First-principles data

1. K atom dissolved interstitially in amorphous Ta2O5, charge state +1, E_F at midgap, averaged over the lowest-energy site of each cell: r²SCAN (remark: not checked against measurements; a learned potential made the glass) formation energy with μ_K = E(bulk K) -3.35 eV, dissolution energy with respect to a free K atom -4.20 eV
2. gas-phase dissociative electron attachment e⁻ + YCl2(NHMe) → YCl2⁻ + NHMe: CCSD(T)//ωB97X-D3(BJ) (remark: not checked against measurements) thermodynamic threshold energy at 0 K 2.43 eV
3. dangling bond of N3≡Ga• type near the Si3N4 interface with both polar faces of Al0.25Ga0.75N, 0.6 Å deep in Al0.25Ga0.75N, measured from interface 1, its cation face (0001) adjoining Si3N4: HSE (remark: one site in one model; the defect moves or rebonds away from this site; this method failed its lab check on Si and SiC; includes rebonding) configuration coordinate displacement ΔQ for the +1/-1 transition 8.6 amu^½ Å
4. gaseous tetrakis(dimethylamido)molybdenum (Mo(NMe2)4), Mo atom (bonded to 4 N), isolated gas-phase molecule: r2SCAN on r2SCAN+rVV10 geometries ground-state Bader charge of Mo 1.82 e, QTAIM charge of Mo in the presence of the core hole, including the hole's charge 1.60 e
5. bare (110)-oriented surface of rutile-structured TiO2, Cl atom (in Cl3Hf; bonded to Hf) of the adsorbed product of the step HfCl4 → HfCl3* + Cl*, adsorbed at a surface density of 0.87 × 10¹⁴ per cm²: PBEsol ΔSCF on r2SCAN+rVV10 geometries (remark: its lab check passed, but had no case like this; the product may have lower forms) Cl 2p3/2 XPS binding energy referred to the vacuum level of the surface before adsorption and calibrated to a single measured peak 204.31 eV
6. B in place of one N atom 4.8 Å below the N-terminated ε-TaN(10-11) surface: rev-vdW-DF2 height of the boron atom over the uppermost atoms of the pristine surface -4.76 angstrom, B displacement from the ideal lattice site 0.05 angstrom, B–Ta NN distance 2.13 angstrom, B Bader charge -1.29 e, largest host-lattice atomic displacement u_max 0.07 angstrom
7. atomic N adsorbed on Si(100)-(2×1), with one F on each dimer atom, adsorbate surface density 0.85 × 10¹⁸ m⁻²: r2SCAN+rVV10 (remark: the gap nearly closes, so it's sensitive to the cell and method; a bond of the surface opens) substrate deformation energy E_def,sub 1.14 eV, adsorbate-slab interaction energy, excluding deformation energies -6.48 eV, non-local dispersion part of the adsorption energy -0.09 eV, zero-point vibrational energy difference upon adsorption 0.10 eV, maximum harmonic frequency of the adsorbate 1166 cm^-1
8. β-Si3N4(0001) slab terminated by 6.0 NH2 and 6.0 NH per square nanometer of surface, surface N atom (bonded to H and Si, and to Hf of the adsorbate; accepting an H bond from N; 0.1 Å above the adsorbate-free surface's top heavy atom) beside the adsorbed product of the step N-Hf(NMe2)3* + N2H4 → N-Hf(NMe2)2(NHNH2)* + HNMe2 (earlier: Hf(NMe2)4 binds at N-H and loses NMe2 as HNMe2), adsorbed at a surface density of 0.67 × 10¹⁴ per cm²: PBEsol ΔSCF on r2SCAN+rVV10 geometries (remark: its lab check passed, but had no case like this; the product may have lower forms) N 1s XPS binding energy referred to the vacuum level of the surface before adsorption and calibrated to a single measured peak 400.44 eV, N 1s core-level shift with respect to the substrate line -0.11 eV
9. the reaction CH3CH(C)CH3* → CH3C(C)CH3* + H* on Al/Co-terminated CoAl(110): rev-vdW-DF2 (remark: this method missed its lab check) intrinsic activation energy of the surface step, from the adsorbed reactant 0.61 eV
10. interstitial O in amorphous In-Ga-Zn oxide (In:Ga:Zn = 1:3:6), at a site where it rests at charge 0 as a peroxide ion, with O bonded to Zn at 1.92 Å, Zn at 1.95 Å, Zn at 2.24 Å, and O bonded to Zn at 1.98 Å, Zn at 2.10 Å, Fermi level at the conduction band minimum, against ½O2: DD-PBE0 (remark: a learned potential made the glass; not checked against measurements, and a related check on crystals missed; one site in one model) formation energy of the defect in the 0 charge state 1.18 eV
11. an isolated pair of neutral Ne and S atoms, lowest electronic state found, spin-unrestricted: scalar-relativistic r2SCAN N_α − N_β at R = 0.9 Å 0.00, N_α − N_β at R = 1 Å 0.00, N_α − N_β at R = 1.1 Å 0.00, N_α − N_β at R = 1.2 Å 0.00, N_α − N_β at R = 1.3 Å 0.00, N_α − N_β at R = 1.4 Å 0.00
12. gas-phase reaction Zr(NMe2)3 → Zr(NMe2)2 + NMe2: a collision-limit estimate on r2SCAN-D4//PBE0-D3(BJ) (remark: not checked against measurements; a ground state's spin is unsure) common logarithm of an upper bound on the high-pressure-limit rate constant in s⁻¹ at 200 °C -20.7, common logarithm of an upper bound on the high-pressure-limit rate constant in s⁻¹ at 300 °C -13.8, common logarithm of an upper bound on the high-pressure-limit rate constant in s⁻¹ at 400 °C -8.9
13. YAl3N4 (Cm), chromium dopant on an aluminum site, ordered alloy, Wyckoff position 2a, coordinated by 4 N at an average distance of 1.95 Å: DD-RSH-CAM (remark: this method missed its lab check on levels) 300 K emission peak width (FWHM) for capture of a CBM electron by the +1 charge state 0.72 eV
14. reaction MoO2(acac)2(g) + 1/6 O3(g) → Mo(s) + 7/2 CH3CHO(g) + 3 CO(g), acac: acetylacetonate: ωB97M(2) with measured sublimation enthalpies (remark: the same calculation in ωB97M-V missed its lab check) ΔH_rxn(298 K) 3.24 eV
15. C in place of one Si atom 1.5 Å below the Si-terminated CoSi2(111) surface: RPBE on rescaled rev-vdW-DF2 geometries (remark: the same calculation in rev-vdW-DF2 missed its lab check on pure metals; the thin clean slab is slightly more stable with its upper planes slid; a whole plane shifted sideways, so it may depend on the slab's size; reference state: a whole plane shifted sideways, so it may depend on the slab's size) E_seg (vs. equivalent site 6.1 Å deep, negative when this site is preferred) -0.08 eV
16. an adlayer of HCOO on Ru(0001), 1.02 nm² cell: rev-vdW-DF2 integral formation energy per adsorbate at 9.8 nm⁻² coverage, vs. H2O(g), CH4(g) and H2(g) 1.20 eV